DFT results

monoclinic Cd₂As₃I (C2/c, #15) / r2SCAN+rVV10 / crystal density: 5.99 g/cm3 / E_hull (compound itself excluded from the hull): -17 meV/atom / cohesive energy (E_coh): 2.51 eV per atom
tetragonal Tl₂CoPdF₆ (P4/mmm, #123) / r2SCAN+U / crystal density: 7.59 g/cm3 / E_hull (compound itself excluded from the hull): 6 meV/atom
triclinic Cs₃Fe₄S₆ (P1̄, #2) / r2SCAN / crystal density: 3.72 g/cm3 / E_hull (compound itself excluded from the hull): 13 meV/atom / cohesive energy (E_coh): 3.95 eV per atom
monoclinic Fe₃O₄(OH) (Cm, #8) / r2SCAN / crystal density: 4.18 g/cm3 / cohesive energy (E_coh): 4.88 eV per atom
orthorhombic LiCuS (Pnma, #62) / r2SCAN / crystal density: 3.28 g/cm3 / E_hull (compound itself excluded from the hull): 47 meV/atom / cohesive energy (E_coh): 3.63 eV per atom
MgCN2 (I-42d) / r2SCAN / crystal density: 3.51 g/cm3 / E_hull (compound itself excluded from the hull): 570 meV/atom / cohesive energy (E_coh): 4.91 eV per atom
rhombohedral Pb₂MnTeO₆ (R3, #146) / r2SCAN+U / crystal density: 8.57 g/cm3 / E_hull (compound itself excluded from the hull): 9 meV/atom; vs measured: Pb2MnTeO6 (cubic, Fm-3m): density 8.643 g/cm³ (single crystal, X-ray density)
monoclinic U₂Si (C2/m, #12) / PBE / crystal density: 14.36 g/cm3 / E_hull (compound itself excluded from the hull): -26 meV/atom / cohesive energy (E_coh): 6.02 eV per atom / electronic DOS g(EF): 1.85 per eV per atom
orthorhombic Rb₂Fe₃Te₄ (Ibam, #72) / r2SCAN+rVV10 / crystal density: 5.19 g/cm3 / E_hull (compound itself excluded from the hull): 26 meV/atom / cohesive energy (E_coh): 3.47 eV per atom
Ba5Ti3O11 (Amm2) / r2SCAN / crystal density: 5.96 g/cm3 / E_hull (compound itself excluded from the hull): 10 meV/atom / cohesive energy (E_coh): 6.23 eV per atom
hexagonal LaMn₂Ni₄ (P6₃/mmc, #194) / r2SCAN / crystal density: 7.76 g/cm3 / E_hull (compound itself excluded from the hull): 109 meV/atom / cohesive energy (E_coh): 4.32 eV per atom / electronic DOS g(EF): 0.52 per eV per atom
Ba2DyBiO6 (Fm-3m) / r2SCAN / crystal density: 7.73 g/cm3 / E_hull (compound itself excluded from the hull): 7 meV/atom
hexagonal K₂S (P6₃/mmc, #194) / r2SCAN / crystal density: 2.15 g/cm3 / E_hull (compound itself excluded from the hull): 61 meV/atom / cohesive energy (E_coh): 2.75 eV per atom; vs measured: K2S (Fm-3m): cohesive energy 199.9 kcal/mol (experimental atomization energy per formula unit); K2S (cubic, Fm-3m): density 1.81 g/cm³ (298 K)
hexagonal Lu₂Fe₃Co (P6₃/mmc, #194) / r2SCAN / crystal density: 10.25 g/cm3 / E_hull (compound itself excluded from the hull): 24 meV/atom / cohesive energy (E_coh): 4.70 eV per atom / electronic DOS g(EF): 0.32 per eV per atom
monoclinic Tm₂Au₅ (C2/m, #12) / PBE / crystal density: 15.65 g/cm3 / E_hull (compound itself excluded from the hull): 44 meV/atom / electronic DOS g(EF): 0.34 per eV per atom
BaB4O7 (C2) / r2SCAN / crystal density: 4.54 g/cm3 / E_hull (compound itself excluded from the hull): 6 meV/atom / cohesive energy (E_coh): 6.69 eV per atom; vs measured: BaB4O7 (monoclinic, P21/c): density 3.57 g/cm³ (single crystal)
orthorhombic Rh₆IrB₃ (Cmc2₁, #36) / r2SCAN / crystal density: 12.00 g/cm3 / E_hull (compound itself excluded from the hull): 44 meV/atom / cohesive energy (E_coh): 6.07 eV per atom / electronic DOS g(EF): 0.94 per eV per atom
rhombohedral Li₄Fe₃F₁₂ (R3̄, #148) / r2SCAN+U / crystal density: 3.60 g/cm3 / E_hull (compound itself excluded from the hull): -2 meV/atom
tetragonal YCuOS (P4/nmm, #129) / r2SCAN / crystal density: 5.50 g/cm3 / E_hull (compound itself excluded from the hull): 36 meV/atom / cohesive energy (E_coh): 5.70 eV per atom
SrCa2AsN (Pnma) / r2SCAN / crystal density: 3.70 g/cm3 / E_hull (compound itself excluded from the hull): 17 meV/atom / cohesive energy (E_coh): 3.94 eV per atom
cubic La₃Br₇ (Im3̄m, #229) / r2SCAN+U / crystal density: 5.17 g/cm3 / electronic DOS g(EF): 0.242 per eV per atom
orthorhombic Ti₂MoSi₆ (C222, #21) / r2SCAN / crystal density: 4.85 g/cm3 / E_hull (compound itself excluded from the hull): 12 meV/atom / cohesive energy (E_coh): 5.29 eV per atom / electronic DOS g(EF): 0.26 per eV per atom
rhombohedral Ca₃La₂Si₁₀ (R3̄m, #166) / r2SCAN / crystal density: 3.27 g/cm3 / cohesive energy (E_coh): 4.53 eV per atom / electronic DOS g(EF): 0.306 per eV per atom
tetragonal SiCO₄ (I4̄, #82) / r2SCAN / crystal density: 2.78 g/cm3 / E_hull (compound itself excluded from the hull): 240 meV/atom / cohesive energy (E_coh): 5.89 eV per atom
orthorhombic CuAuS (Cmcm, #63) / r2SCAN+rVV10 / crystal density: 8.93 g/cm3 / E_hull (compound itself excluded from the hull): 81 meV/atom / cohesive energy (E_coh): 3.79 eV per atom
spinel CdFe2O4 (Fd-3m) / r2SCAN+rVV10 / crystal density: 5.84 g/cm3 / E_hull (compound itself excluded from the hull): 59 meV/atom / cohesive energy (E_coh): 4.78 eV per atom; vs measured: density 5.76 g/cm³ (spinel, X-ray density)
trigonal Se (P3221) / PBE / crystal density: 4.39 g/cm3 / E_hull (compound itself excluded from the hull): 7 meV/atom / cohesive energy (E_coh): 2.62 eV per atom; vs measured: density 4.79 g/cm³ (α, blue, hexagonal, 293 K), cohesive energy 2.35 eV per atom (sublimation energy)
orthorhombic VNBr₂ (Imm2, #44) / r2SCAN+rVV10 / crystal density: 4.37 g/cm3 / E_hull (compound itself excluded from the hull): 369 meV/atom / cohesive energy (E_coh): 3.83 eV per atom
tetragonal CoZnGe (P4/nmm, #129) / r2SCAN / crystal density: 7.96 g/cm3 / cohesive energy (E_coh): 3.40 eV per atom / electronic DOS g(EF): 0.43 per eV per atom
barite-type CaSO₄ (Pnma, #62) / r2SCAN / crystal density: 3.20 g/cm3 / E_hull (compound itself excluded from the hull): 44 meV/atom / cohesive energy (E_coh): 5.08 eV per atom; vs measured: CaSO4 (Cmcm): cohesive energy 2887.8 kJ/mol (298.15 K, enthalpy of atomisation at 298 K); CaSO4 (orthorhombic, Cmcm): density 2.96 g/cm³ (298 K)
β-BaZrF₆ / r2SCAN+rVV10 / crystal density: 4.86 g/cm3 / E_hull (compound itself excluded from the hull): 16 meV/atom / cohesive energy (E_coh): 5.90 eV per atom
NaNi2AlO6 (P2/m) / r2SCAN+rVV10 / crystal density: 4.07 g/cm3 / cohesive energy (E_coh): 4.91 eV per atom